GaMe3 adsorbed on fluorinated anatase TiO2(101), with 5.2 terminal F and 5.2 bridging F per nm², undissociated, 0.86 molecules/nm² / RPBE-D3//r2SCAN+rVV10 (remark: not checked against measurements; the gap nearly closes, so it's sensitive to the cell and method) / adsorption energy E_ads (negative = exothermic) -0.44 eV
bare, unpassivated (0001) surface of the α polymorph of Al2O3, Cl atom (bonded to Si; one of 4 alike) of intact adsorbed Si2Cl6, at a coverage of 0.73/nm² / r2SCAN on r2SCAN+rVV10 geometries (remark: at best metastable, as a reacted form is lower) / Cl Bader charge (ground state) -0.71 e / Cl Bader charge (core-hole state, incl. hole charge) 0.01 e / ΔN_Bader of the adsorbate (core-hole state minus ground state, overestimates charge transfer) 0.09 / spread of the Cl 2p3/2 initial-state shifts across like atoms (highest minus lowest) 0.06 eV
gaseous TaFCl2⁻, doublet, anion of: dichlorofluorotantalum / PBE0-D3(BJ)//ωB97X-D3(BJ) / electronic spin-state splitting E_quartet − E_doublet 0.07 eV
aqueous cleavage of the B-O bond of B(OH)2-OSi(OH)3 (a cluster model of borosilicate glass) by F⁻ with NH4⁺, with 3 extra water molecules treated explicitly, 1 mol L⁻¹ preassembled etchant, via an associative pathway / ωB97M-V/SMD//B3LYP-D4 (remark: this method missed its lab check) / Gibbs free energy barrier at 25 °C (largest rise from the reactants or any preceding minimum) 58.0 kJ mol⁻¹ / base-10 logarithm of the per-bond Eyring rate in s⁻¹ at 25 °C and a pre-associated etchant concentration of 1 mol L⁻¹ 2.6
zinc blende SiGe, Au interstitial defect, alloy with ordered site occupancies, in the most stable geometry found along its diffusion pathway / r²SCAN (remark: a rival form or path lies close; not checked against measurements) / lowest principal value of the force dipole tensor at defect charge q = +1, Fermi level at the top of the valence band (positive when it dilates the crystal) 9.1 eV / P_2 (principal elastic dipole components ordered P_1 ≤ P_2 ≤ P_3, positive = expansive), q = +1, E_F = E_VBM 12.1 eV / most positive principal value of the elastic dipole tensor for charge state +1, Fermi level pinned at the VBM (positive for an expansive defect) 12.1 eV
gas-phase dissociative electron attachment e⁻ + Ta(OMe)3 → Ta(OMe)2 + OCH3⁻ / PBE0-D3(BJ)//ωB97X-D3(BJ) (remark: not checked against measurements; a ground state's spin is unsure) / thermochemical threshold at 0 K 3.33 eV
orthorhombic Mg2Hg in Pnma, orthorhombic, r2SCAN-relaxed structure, b < a < c / r2SCAN + Boltzmann transport with a constant relaxation time (remark: this method missed its lab check on Hall coefficients for a constant mean free path; the mean Hall coefficient's sign depends on the scattering that is assumed) / ordinary Hall effect (OHE) coefficient in a weak a-axis magnetic field at 295 K (negative for electrons) 2.04 ×10⁻¹⁰ m³/C / ordinary R_H (B ∥ b, B → 0, 295 K) 0.111 ×10⁻¹⁰ m³/C / low-field ordinary R_H (295 K, H ∥ c) 2.24 ×10⁻¹⁰ m³/C / direction-averaged ordinary low-field Hall coefficient R_H at 295 K (negative for electrons) 1.47 ×10⁻¹⁰ m³/C
gas-phase reaction Hdmap → CH3N(CH2)CH3 + CH3CHOH, Hdmap: 1-dimethylamino-2-propanol / optB88-vdW//PBE0-D3(BJ) (remark: not checked against measurements) / molar enthalpy of reaction at 298 K 304.0 kJ mol⁻¹
first transition state in the aqueous oxidation of the Si-Si bond of SiH2(OH)-SiH2SiH3 (a cluster model of silicon) by peracetic acid, 3 further explicit waters, etchant at 1 mol/L, multistep oxidation; at this point: Si-O forms and 3 H transfers / ωB97M-V/SMD//B3LYP-D4 / Wiberg bond order (WBO) of the silicon–silicon bond to the leaving group 0.94 / IAO net charge q(Si) of the central atom 0.89 e / IAO atomic charge on the departing Si atom 0.15 e / Wiberg bond order (WBO) of the forming silicon–oxygen bond 0.28
N diffusion from a deeper to a shallower site at Ni/Si-terminated NiSi(111), axes b < a < c, the most weakly bound atom of an adsorbed layer of 10.4 N atoms/nm² (8 per cell), with the others left on the surface, from its most stable site 2.15 to 4.3 Å deep to that up to 2.15 Å deep / rev-vdW-DF2 (remark: not checked against measurements; a whole plane shifted sideways, so it may depend on the slab's size) / energy barrier for the entire pathway, neglecting zero-point vibrational energy 0.85 eV / ΔE_ZPE (transition state minus initial state) -0.03 eV / prefactor of the rate constant at 300 °C 7.6e+12 s⁻¹
free pair of neutral krypton and bismuth atoms, lowest electronic state obtained, classical binary collision, repulsive part of the potential only, energy in the centre-of-mass frame / scalar-relativistic MP2 (remark: not checked against measurements) / momentum-transport cross section for collisions at 100 eV 5.79 Å² / momentum-transport cross section for collisions at 300 eV 3.60 Å² / momentum-transport cross section for collisions at 1000 eV 2.02 Å² / momentum-transport cross section for collisions at 3000 eV 1.10 Å²
nitrogen incorporated in place of oxygen in an amorphous In-Zn-O network (In-to-Zn ratio of 5 to 1), site: O, original coordination: 3 In (2.06, 2.13, 2.24 Å), Fermi level: CBM, reference states: ½N2 and ½O2 / HISS (remark: a learned potential made the glass; not checked against measurements, and a related check on crystals missed; a single hole may be bound too weakly; one site in one model) / formation energy in charge state 0 4.48 eV
MoOBr4* → MoOBr3* + Br* on the Si-terminated tetragonal MoSi2(112) surface / harmonic transition-state theory on RPBE//rev-vdW-DF2 (remark: further bonds break past the saddle) / log10 of the reverse reaction rate per site in s⁻¹ at unit coverages and 300 °C -0.4 / log10 of the reactive sticking probability at 300 °C 0.0
hydrogenated amorphous silicon carbon nitride (SiCN:H) with 39 at.% H (model composition Si36N22C28H54), reaction Si-H + NH3 → Si-NH2 + H2 of one molecule with one Si-H bond, one 1.49 Å bond chosen for a low-energy saddle point, first coordination shell 1 H + 1 N + 2 C around the attacked Si and 1 Si around the leaving H / r2SCAN+rVV10 (remark: this method missed its lab check on reaction energies; the glass is a bond-switching model) / ΔE_rxn (vs. free molecule + empty glass, by-product removed to the gas phase, negative = favourable) -0.63 eV
the Σ3 (110)/(114)[1-10] asymmetric tilt grain boundary in rock-salt TaC / GGA-PBEsol (remark: not checked against measurements) / E_GB 1.508 J m⁻²
the reaction Ta(NH2)Cl* → Ta(NH2)* + Cl* on N-terminated ε-TaN(10-11) / harmonic transition-state theory on rev-vdW-DF2 (remark: this method missed its lab check on barriers) / log₁₀ of the forward rate constant k_f (s⁻¹) at 200 °C 5.9 / log₁₀ of the forward rate constant k_f (s⁻¹) at 300 °C 7.1 / log₁₀ of the forward rate constant k_f (s⁻¹) at 400 °C 7.9 / log10 of the reverse reaction rate per site in s⁻¹ at unit coverages and 300 °C 9.4
4H-SiC, defect pair of O substituting for C and P substituting for C, 4H polytype, charge +1, C1 symmetry, atom: the defect's O, with 2 Si as neighbours / RPBE at r2SCAN's lattice / Einstein frequency along the stiffest axis (all other atoms fixed) 736 cm⁻¹
Mo_Hf in a-Hf41Si11N48, unweighted average over sites / PBEsol on r2SCAN geometries (remark: not checked against measurements; a learned potential made the glass; some hops differ from the host atom's; sites were chosen for an easy hop of the host's atom) / impurity–vacancy binding energy with a neighboring V_Hf (positive values mean attraction) -0.27 eV
low-density amorphous InGaZnO4 (4.75 g/cm³), Zn atom (neighbours O at 1.92, 1.92, 1.99 and 2.08 Å; nearest metal Ga at 3.04 Å; 3.24 Å from the defect) at interstitial H (charge 0; as H on metal; nearest metals Zn at 1.6 Å, In at 2.1 Å, Zn at 3.2 Å, In at 3.5 Å and Ga at 3.6 Å) / r²SCAN (remark: a learned potential made the glass; the structure isn't a minimum in HSE06; the isotropic part lacks core polarization; this form is never the stable one in HSE06) / isotropic HFCC of ⁶⁷Zn -7.0 MHz / ⁶⁷Zn hyperfine tensor eigenvalue closest to zero -5.1 MHz / intermediate-magnitude principal value of the ⁶⁷Zn hyperfine tensor -6.2 MHz / principal ⁶⁷Zn HFCC (largest in magnitude) -9.9 MHz
uncovered (111) face of CoSi2 with a terminal silicon–cobalt–silicon trilayer, S atom (in F3S; bonded to 3 F, and to Co of the surface) of reacted SF6 (split into F3S (on Co) and 3 × F (on Si)), at a coverage of 0.91/nm² / r2SCAN ΔSCF on r2SCAN+rVV10 geometries (remark: not checked against measurements; other products may be lower) / sulfur 2p3/2 core-electron binding energy shift (ΔCEBE) from S bonded to 6 F in gaseous SF6, after addition of the work function of the surface without adsorbate -7.28 eV / initial-state S 2p3/2 binding energy shift (vs. S bound to 6 F in gaseous SF6, work function of the adsorbate-free surface added) -2.90 eV / S 2p3/2 binding-energy shift due to final-state effects, relative to sulfur bonded to 6 fluorine atoms in gaseous SF6, after adding the work function of the surface without adsorbates -4.38 eV
F-terminated Si(100)-(2×1) (one F per dimer atom), etch step (*O)2(*SiF)SiF + F2(g) → (*O)2SiF2 + *SiF2 (F2 breaking the Si-Si dimer bond; O inserted in two of its back bonds), 1.18 nm² surface cell / HSE06-D3(BJ)//r2SCAN+rVV10 (remark: not checked against measurements) / ΔE (separated reactants → product) -8.72 eV
pristine (-111) facet of m-ZrO2, C atom (bonded to H and 2 C) of intact adsorbed hexafluoroacetylacetone (enol), at a coverage of 0.75/nm² / r2SCAN on r2SCAN+rVV10 geometries (remark: at best metastable, as a reacted form is lower) / C Bader charge (ground state) 0.11 e / C Bader charge (core-hole state, incl. hole charge) -1.19 e / ΔN_Bader of the adsorbate (core-hole state minus ground state, overestimates charge transfer) 0.22
w-AlN, defect pair of an Al vacancy defect and a H interstitial defect, charge -2, Cs symmetry, local vibrational mode: the 2nd highest of 3, a bend or wag of H across its bond to N / r²SCAN / harmonic wavenumber shift Δν for ¹⁵N-for-¹⁴N substitution at one nitrogen atom 1.03 Å from the defect's hydrogen -3.1 cm⁻¹
CH2CHCCH on the (321) surface of molybdenum / optB88-vdW//rev-vdW-DF2 (remark: the same calculation in rev-vdW-DF2 missed its lab check on binding energies) / harmonic ΔG_ads at 200 °C, 10 Pa -3.32 eV / harmonic ΔG_ads at 300 °C, 10 Pa -3.01 eV / harmonic ΔG_ads at 400 °C, 10 Pa -2.71 eV